DFT results

Within r²SCAN+rVV10, the band of the twist of CH2 bonded to C and Ru (mixed with the rock of CH2 bonded to C and Ru; the lower in wavenumber of 2 such; one mode per cell) at the reacting site after the step Ru(dmbd)(CO)3 → Ru(dmbd)(CO)2* + CO (dmbd = 2,3-dimethylbutadiene) on β-Si3N4(0001) with 6.0 NH2 and 6.0 NH per nm² (1.5 nm² cell) (remark: not checked against measurements; the product may have lower forms) is found to have a per-cell infrared absorption intensity for light polarized normal to the surface of 6.9 km/mol.

Within PBEsol, the band of the Si-H stretch of SiH bonded to three Si (one mode per cell) at the reacting site after the step AsH3(g) → AsH2* + H* (at an adatom and the nearest rest atom (bare Si and bare Si)) on clean silicon (111)-2×2 with adatoms (supercell cross-section 1.5 nm²) (remark: not checked against measurements; the product may have lower forms) is found to have a per-cell infrared absorption intensity for light polarized normal to the surface of 5.0 km/mol.

Within PBEsol, the band of the O-H stretch of hydrogen-bonded OH bonded to Si (one mode per cell) at the reacting site after the step O-SiMe3* + ZrCl4 → O-ZrCl3* + SiMe3Cl (earlier: SiMe3(NMe2) binds at O-H and loses NMe2 as HNMe2) on hydroxylated α-cristobalite SiO$_{2}$(101) (single silanols, 4.9 OH/nm²) (supercell cross-section 1.6 nm²) (remark: not checked against measurements; the product may have lower forms; rough, from few k-points) is found to have an integrated IR absorption intensity per cell, summed over both in-plane polarisations of 830 km/mol.